| Crystal | Theory | Remark | Work of separation [J/m2] |
|---|---|---|---|
| the Σ3 (55-7)/(-1-13)[1-10] asymmetric tilt grain boundary in diamond-cubic Ge | HSE06 | not checked against measurements; a lower structure may exist; may not be converged; may depend on the cell's size | 1.86 |